We ran r²SCAN+rVV10 on LiSiBO4 (space group I-4) and found that its magnetization M is 0.00 μ_B/atom.